crystal & symmetry & theory & result \\
\hline
BaCaGeSe4 & P21/m & r²SCAN+rVV10 shifted to the HSE06 gap & static refractive index n(0) 2.40; high-frequency dielectric constant 5.77; refractive index at 589 nm 2.56; birefringence Δn at long wavelengths 0.026; birefringence at a wavelength of 589 nm 0.049; photon energy hν at the 1 per micron onset of direct absorption 2.60 eV \\
Zn₅Pd₂Mg₅ & Immm & DFT-r2SCAN & avg. Bader charge (Mg) 1.53 e; avg. Bader charge (Pd) -1.76 e; avg. Bader charge (Zn) -0.82 e \\
NiPbF₆ & R3̄ & r²SCAN+U & mean local plus induced spin moment per Ni atom 2 μ_B \\
ULa₂Ba₃P₆ & C2/m & r²SCAN+rVV10 & closest U–P contact distance 2.72 angstrom; closest La–P contact distance 3.01 angstrom; closest Ba–P contact distance 3.21 angstrom \\